{"formula": "Sc2Rh5B2Si", "sg": "P4/mbm", "case": "Sb substituting for Si, 1 in 4", "xc": "AM05", "density of states N(E) averaged over approximately E_F ± 0.4 eV [states/eV per atom]": 0.271}
{"formula": "monoclinic In7As2Sb5", "sg": "C2/m", "xc": "v2-sregTM", "density of states N(E) averaged over approximately E_F ± 0.4 eV [states/eV per atom]": 0.523}
{"formula": "monoclinic Mg3Zn3S5Se", "sg": "Cm", "case": "(010) surface, 5.9 Å thick layer", "xc": "HSE06", "theoretical bandgap energy [eV]": 3.65}
{"formula": "CsKO8Br2", "sg": "R-3m", "xc": "PBEsol", "B_0 [GPa]": 14}